An F atom (bonded to B, and to Ti of the surface) of intact adsorbed BF3 on TiO2(101) (anatase, clean surface) (coverage 0.86 per nm²) was studied in r2SCAN on r2SCAN+rVV10 geometries, where its Bader charge of F (ground state) equals -0.78 e, its Bader charge of F (with the core hole, counting its charge) equals -0.02 e and its adsorbate's gain of Bader electrons with the core hole (which overstates the charge transfer) equals 0.19.
Within HSE06+D3(BJ)//r2SCAN+rVV10, Re single adatom on hydroxylated α-Al2O3 (0001), bridging OH density 15.3 nm⁻² (unreacted with the surface) (remark: the same calculation in r2SCAN+rVV10 missed its lab check) is found to have a binding energy against the free atom (positive if bound) of 0.82 eV.
Within HISS, Rh on Ge's site in rutile GeO2 (space group P42/mnm) (net spin 2 μB at charge +1 and 1 μB at charge 0) (remark: such values missed their lab check) is found to have an emission width at 0 K (electron capture at charge +1) of 0.58 eV.
A barium-for-indium substitution in wurtzite InN (space group P6_3mc) (with the pure elements as reservoirs) was studied in rev-vdW-DF2 with HSE06 band edges (remark: an unsure finite-size correction; not converged with the cell's size; not checked against measurements), where its formation energy with Fermi level in mid gap equals 1.11 eV and its most stable charge with Fermi level in mid gap equals 0.00 e.
Within harmonic transition-state theory on optB88-vdW//rev-vdW-DF2, the step in which adsorbed CC(O)CCHO and adsorbed O react to give adsorbed CC(O)CCO and adsorbed OH on Ir(100) (remark: the same calculation in rev-vdW-DF2 missed its lab check on barriers; a much lower path may exist) is found to have a log10 of the forward rate constant in s⁻¹ (200 °C, per site at unit coverages) of 0.0, a log10 of the forward rate constant in s⁻¹ (300 °C, per site at unit coverages) of 2.5, a log10 of the forward rate constant in s⁻¹ (400 °C, per site at unit coverages) of 4.2 and a log10 of the backward rate constant in s⁻¹ (300 °C, per site at unit coverages) of 2.5.
Within r2SCAN+rVV10, the etch step (*Ge)SiH(OH)2 + HCl(g) → *GeH + SiHCl(OH)2(g) (HCl breaking the last Si-Ge back bond) on slab of Ge(111) whose top-layer atoms are each capped with one H (1.25 nm² cell) (remark: its k-points omit Γ, so the gap may be too wide) is found to have a highest occupied level of the slab (before the step, relative to vacuum) of -5.02 eV, a lowest unoccupied level of the slab (before the step, relative to vacuum) of -3.53 eV and a highest occupied level of the slab (after the step, with any gaseous product gone, relative to vacuum) of -4.69 eV.
An O atom (bonded to 2 In, 1 Ga and 1 Zn; 3.23 Å from the defect) at an O vacancy (charge 0; the missing O was bonded to 3 In and 1 Zn; nearest metals Zn at 1.9 Å, In at 1.9 Å, In at 2.1 Å, In at 2.3 Å and Ga at 3.3 Å) in amorphous In-Ga-Zn oxide (In:Ga:Zn = 2:1:3) was studied in HSE06 on r2SCAN geometries (remark: such values missed their lab check; a learned potential made the glass), where its quadrupole coupling C_Q of ¹⁷O equals -2.45 MHz.
Within HSE, a defect pair of a zinc-for-gallium substitution and a zinc-for-gallium substitution in wurtzite GaN (charge 0, spin 1, about Cs symmetry, nucleus: Ga with 4 N at 1.93 to 1.94 Å, 1.93 Å from the atom with the most spin) (remark: probably depends on the cell's size; the isotropic part lacks core polarization) is found to have a principal ⁶⁹Ga hyperfine value (smallest in size) of -62.5 MHz, a principal ⁶⁹Ga hyperfine value (middle in size) of -65.3 MHz and a principal ⁶⁹Ga hyperfine value (largest in size) of -67.1 MHz.